{"compound": "gas-phase dissociative electron attachment e⁻ + SnMeBr3 → SnMeBr2⁻ + Br", "method": "B2GP-PLYP-D3(BJ)//ωB97X-D3(BJ)", "remark": "not checked against measurements", "reaction threshold energy from thermochemistry at 0 K [eV]": 0.01}
{"compound": "C", "space_group": "Fd3̄m, no. 227", "system": "primary knock-on carbon atom, PKA coordinated by 4 C, 184-atom supercell, 0 K, recoil direction [-1 -0.52 -0.09], 43° from the direction to a bonded neighbor, impact parameter 0.8 Å with the C atom 2.4 Å ahead", "method": "r2SCAN molecular dynamics", "max. PKA displacement (E_PKA = 11.9 eV) [angstrom]": 0.88, "max. PKA displacement (E_PKA = 17.2 eV) [angstrom]": 1.21, "max. PKA displacement (E_PKA = 20.6 eV) [angstrom]": 1.47, "max. PKA displacement (E_PKA = 24.8 eV) [angstrom]": 1.81, "max. PKA displacement (E_PKA = 29.7 eV) [angstrom]": 2.16, "max. PKA displacement (E_PKA = 35.7 eV) [angstrom]": 2.47}
{"compound": "amorphous HfO₂ surface bearing 6.7 OH groups per nm²", "system": "(cyclopentadienyl)tris(dimethylamido)hafnium adsorbed on a full inhibitor layer of methanethiol (bound by MeSH + OH* → CH3S* + H2O; 3.3 per nm²), 10 Pa gas pressure, 1.19 nm² cell", "method": "transition-state theory on HSE06-D3(BJ)//r2SCAN+rVV10", "remark": "not checked against measurements; one patch of a glass that a learned potential made; with estimated vibrations", "log10 of the equilibrium fractional coverage by the intact molecule at 250 °C, ignoring reactions": -4.4}
{"compound": "unpassivated, adsorbate-free Si(001) surface, 2×1", "system": "reaction Ge (adatom) + Si (top layer) → Ge (top layer) + Si (adatom) (an adatom's exchange into the top layer), surface cell area 2.36 nm²", "method": "r2SCAN+rVV10", "remark": "a bare dimer is flat rather than buckled in some state", "zero-point vibrational energy (ZPVE) correction to the reaction energy [eV]": -0.01}
{"compound": "wurtzite GaN with Lu on 8.33% of the cation sites", "system": "stress-free, one quasi-random Ga44Lu4N48 cell, lowest unconstrained path found for polarization reversal in 48 formula units", "method": "r2SCAN+rVV10", "remark": "not checked against measurements", "barrier height for polarization switching [meV per formula unit]": 105.4}
{"compound": "β-Ga2O3", "space_group": "C2/m", "system": "interstitial H, charge +1", "method": "DFT (r2SCAN)", "on-site spring constant k_min of hydrogen in the most compliant direction [eV/Å²]": 6.9, "middle eigenvalue of the on-site force-constant matrix of H [eV/Å²]": 7.2, "on-site force constant of H along the stiffest direction [eV/Å²]": 11.0}
{"compound": "oxygen vacancy (V_O) in amorphous indium gallium zinc oxide with In:Ga:Zn = 1:3:6", "system": "mean over O sites with In1Ga2Zn1 coordination", "method": "DFT (r2SCAN)", "remark": "a learned potential made the glass; not checked against measurements", "ΔE vs the average O site for the +2 charge state [eV]": -0.16}
{"compound": "(NH₂ + H)/Si(100)-(2×1) (one pair per dimer, all NH₂ on one side of the row)", "system": "O atom (in CO; bonded to C; accepting an H bond from N) of reacted CO (turned into CH2NO (with NH2 from the slab, on Si)), coverage = 0.85/nm2", "method": "HSE06 ΔSCF on r2SCAN+rVV10 geometries", "remark": "other products may be lower; less sure, as electrons probably drifted into a level that the hole pulls down", "O 1s BE (vs. E_vac of the adsorbate-free surface, one-point calibration to experiment) [eV]": 534.92}
{"compound": "W_Rh at the Σ3 (112)[11̄0] STGB in CsCl-type RhAl", "system": "Rh-site substitution at the site of greatest compression, GB area per solute 0.87 nm²", "method": "DFT (r2SCAN)", "remark": "not checked against measurements", "bulk-to-segregation-site energy difference for the solute, substitutional in bulk RhAl as reference (negative = exothermic segregation) [eV]": 0.20}
{"compound": "amorphous multicomponent oxide with In, Ga and Zn cations in a mole ratio of 2:2:1", "system": "In atom (neighbours O at 2.04, 2.11, 2.14, 2.14 and 2.33 Å; nearest metal Ga at 2.90 Å), pristine, quenched model 6", "method": "r2SCAN ΔSCF", "remark": "not checked against measurements; a learned potential made the glass", "In 3d core-level binding energy shift relative to the In average in the defect-free film [eV]": -0.01}
{"compound": "amorphous Al2O3 with 7.2 OH per nm²", "system": "reaction ethanedithiol → C2H5S2* + H* (by S-H scission; ethanedithiol = 1,2-ethanedithiol), 1.11 nm² cell", "method": "r2SCAN+rVV10", "remark": "not checked against measurements; one patch of a glass that a learned potential made; the slab has a lower form", "energy change of reaction from isolated reactants to adsorbed products [eV]": -0.82}
{"compound": "germanium–cadmium neutral-atom pair in isolation", "system": "collision: head-on, energy: CM frame, electronic state: lowest found", "method": "scalar-relativistic r2SCAN", "remark": "not checked against measurements", "distance of closest approach r0 at E = 1 eV [angstrom]": 2.004, "distance of closest approach r0 at E = 3 eV [angstrom]": 1.858, "distance of closest approach r0 at E = 10 eV [angstrom]": 1.626, "distance of closest approach r0 at E = 30 eV [angstrom]": 1.383, "distance of closest approach r0 at E = 100 eV [angstrom]": 1.118, "distance of closest approach r0 at E = 300 eV [angstrom]": 0.886}
{"compound": "unsupported 11-cation-layer slab model of the rutile (P42/mnm) SnO₂ (001) surface", "system": "clean surface", "method": "one-shot HSE06 on r2SCAN+rVV10 orbitals and geometries", "remark": "this method missed its lab check; the k-mesh can miss a band edge", "ionization energy (IE) from the bulk VBM to the mean vacuum level of the two faces [eV]": 7.48}
{"compound": "addition of H₂O to [SbCl₂(OH)₂]⁻ with loss of H⁺ to form [SbCl₂(OH)₃]²⁻ in aqueous media", "method": "DLPNO-CCSD(T)/CBS//B3LYP-D4 plus ωB97M-V/SMD solvation with no outer waters and a literature proton hydration energy", "remark": "the same calculation in ωB97M-V/SMD missed its lab check; the method's mean absolute error on like measurements is 4.4 log units", "acid dissociation constant (pKa) at 25 °C": 12.8}
{"compound": "gas-phase dissociative electron attachment e⁻ + InH2(NHMe) → InH2⁻ + NHMe", "method": "CCSD(T)//ωB97X-D3(BJ)", "remark": "not checked against measurements", "reaction threshold energy from thermochemistry at 0 K [eV]": 1.62}
{"compound": "pristine Cu(111)", "system": "reaction HfCp(NMe2)3 → C11H22HfN3* + H* (by C-H scission; HfCp(NMe2)3 = (cyclopentadienyl)tris(dimethylamido)hafnium) at a full inhibitor layer of 1,3-dimethylimidazol-2-ylidene (bound by IMe → C5H7N2* + ½ H2; 3.4 per nm²), 10 Pa gas pressure, 1.48 nm² cell", "method": "transition-state theory on rev-vdW-DF2//r2SCAN+rVV10", "remark": "not checked against measurements; the inhibitors move aside, over an unknown barrier; with estimated vibrations", "Arrhenius activation energy of the surface reaction starting from the adsorbed state at 250 °C [eV]": 1.82, "log10 of the rate constant from the adsorbed state in s⁻¹ at 250 °C": -4.8, "log10 of the reaction probability per surface collision at 250 °C": -18.2}
{"compound": "gas-phase fragmentation of the SI⁻ anion to S⁻ and atomic I", "method": "ωB97M-V//ωB97X-D3(BJ)", "remark": "not checked against measurements", "dissociation energy at 0 K [eV]": 2.58}
{"compound": "amorphous multicomponent oxide with In, Ga and Zn cations in a mole ratio of 3:1:2", "system": "O atom (neighbours Zn at 1.83 Å (which has 3 O), In at 2.09 Å (5 O), In at 2.11 Å (6 O); 2.98 Å from the defect) at an O vacancy (charge +2; the missing O was bonded to 2 In and 2 Zn; nearest metals Zn at 1.9 Å, In at 2.2 Å, In at 2.3 Å, Zn at 2.5 Å and In at 3.6 Å)", "method": "LAK ΔSCF on r2SCAN geometries", "remark": "not checked against measurements; a learned potential made the glass; without the cell's charged background, about 0.2 eV higher per unit of positive charge", "O 1s core-level binding energy shift relative to the O average in the defect-free film [eV]": 0.20}
{"compound": "amorphous multicomponent oxide with In, Ga and Zn cations in a mole ratio of 2:1:1", "system": "O atom (bonded to 1 In, 1 Ga and 1 Zn; 2.66 Å from the defect) at interstitial H (charge -1; as H on metal; nearest metals In at 1.8 Å, Ga at 2.6 Å, Zn at 2.7 Å, Zn at 2.7 Å and In at 2.7 Å)", "method": "DFT (r2SCAN)", "remark": "not checked against measurements; a learned potential made the glass; usually not the lowest form at this charge; includes a lasting rearrangement of the glass; without the cell's charged background, about 0.2 eV higher per unit of positive charge; with the core hole its sign may differ", "O 1s BE shift (initial state only) vs. mean O BE of the defect-free film [eV]": 0.16, "O 1s binding energy shift in the initial-state approximation, relative to the same atom without the defect [eV]": -0.12}
{"compound": "P in place of one Ti atom 1.3 Å below the Al-terminated Al3Ti(110) surface", "system": "P relaxes off the site", "method": "r2SCAN+rVV10 on rescaled rev-vdW-DF2 geometries", "remark": "the same calculation in rev-vdW-DF2 missed its lab check on pure metals", "substitutional impurity formation energy (μ_P set by gaseous PH₃ minus 3/2 H₂, μ_Ti by bulk solid Ti) [eV]": 2.00, "segregation energy E_seg with respect to the same type of site at a depth of 4.0 Å (negative if this site is favoured) [eV]": 0.17}
{"compound": "H abstraction from adsorbed SiH₂OC(CH₃)(CHC(CH₃)(O)), giving SiHOC(CH₃)(CHC(CH₃)(O))* + H*, on Co/Si-terminated CoSi(100)", "method": "optB88-vdW//rev-vdW-DF2", "remark": "the same calculation in rev-vdW-DF2 missed its lab check; the top lies below the separated reactants or products", "Ea from the adsorbed reactant [eV]": 0.29}
{"compound": "α-quartz SiO₂", "system": "F at an interstitial site (Fᵢ), charge 0, spin 1/2, about C1 symmetry, nucleus: Si with 1 F at 1.62 Å and 4 O at 1.62 to 2.04 Å, 2.04 Å from the atom with the most spin", "method": "DD-PBE0 on HSE06 geometries", "atomic spin population (Voronoi partitioning) [electrons]": -0.009}
{"compound": "krypton–indium neutral-atom pair in isolation", "system": "state: lowest found, energy reference: free atoms", "method": "scalar-relativistic PBE0", "remark": "not checked against measurements", "pair potential V(r) at r = 3.5 Å [eV]": 0.002}
{"compound": "B32 NaTl", "system": "after r2SCAN structural relaxation", "method": "LAK + Boltzmann transport with a constant relaxation time", "remark": "the same calculation in r2SCAN missed its lab check on Hall coefficients for a constant mean free path; the lattice has imaginary phonons at 295 K in one or more functionals", "ordinary RH at 295 K (low-field limit, negative if electron-like) [×10⁻¹⁰ m³/C]": -2.25}